Simulation summary

PET-MAD-S 1.6 (machine-learned potential) run on Zr₂CN in #123 finished: volume = 12.6 Å³/atom
DFT-r2SCAN run on (100) Ru₂CoAl₃ surface in #65, thickness t = 4.1 Å finished: density of states within about 0.2 eV of the Fermi level = 1.149 states/eV per atom
PET-MAD-S 1.6+D3(BJ) (machine-learned potential) run on tungstenite (tungsten disulfide) in #194, As at the S position, +3% biaxial strain in the (0001) plane, 1/16 doping finished: substitution energy = 1.67 eV
DFT-r2SCAN run on Rb₂Pd₃Se₄ in #70, Ni at the Pd position (site 2 of 2), site fraction 1/12 finished: lattice constant a = 6.405 Å, lattice constant b = 11.08 Å, lattice constant c = 27.59 Å, mean distance from the doped site to its 4 nearest neighbours = 2.343 Å, change in volume per atom = -0.822 %